Simulation summary

Within WC, Y2CuAl (space group Fm-3m) (remark: without LO-TO splitting) is found to have a highest Γ-point phonon frequency of 250 cm^-1.
tetragonal CaMg2Zn3 (space group P4/mmm) was studied in DFT (r2SCAN), where its DOS within ~0.4 eV of E_F equals 0.359 states/eV per atom.
trigonal potassium tellurate(IV) (K2TeO3) (space group P321) was studied in TASK, where its computed electronic band gap equals 4.71 eV.
triclinic copper(II) metavanadate (CuV2O6) (space group P-1) (+1% uniaxial deformation along [001], cell otherwise fixed) was studied in hybrid DFT (HSE06), where its computed electronic band gap equals 3.51 eV.
hexagonal LaCu2Ga3 (space group P6/mmm) was studied in LAK, where its DOS within ~0.2 eV of E_F equals 0.280 states/eV per atom.
Within DFT (PBEsol), tetragonal ordered CdSe0.5Te0.5 (space group I-42d) is found to have an enthalpy of formation of -0.46 eV atom⁻¹.
Within DFT (PBEsol), cubic CsKHgTe (space group F-43m) (remark: without LO-TO splitting) is found to have a highest Γ-point phonon frequency of 88 cm^-1.
Within DFT (PBEsol), trigonal SrSc2ZrO6 (space group P-3m1) is found to have a Hill shear modulus of 51.08 GPa, a Young's modulus (Voigt–Reuss–Hill average) of 137.6 GPa, an elastic tensor component C11 of 209.2 GPa, an elastic tensor component C12 of 110.3 GPa and an elastic tensor component C13 of 116.4 GPa.
Within DFT (PBEsol), Sr5CaGa4As8 (space group C2) is found to have a v_L (polycrystal) of 4.186 km s⁻¹, a transverse elastic wave velocity in the polycrystal of 2.390 km s⁻¹ and a θ_D from the mean sound velocity of 267.5 K.
Within hybrid DFT (HSE06), ZnZr (space group P-3m1) (on the lattice of MgZr) is found to have a DOS within ~0.2 eV of E_F of 0.533 states/eV per atom and a mean carrier speed at the Fermi energy of 3.876 10⁵ m/s.
rhombohedral Hg2Zn3S3Te2 (space group R3m) was studied in hybrid DFT (HSE06), where its computed electronic band gap equals 0.00 eV.
Within DFT (PBEsol), tetragonal LuScIn (space group P4/nmm) is found to have an enthalpy of formation of -0.31 eV atom⁻¹.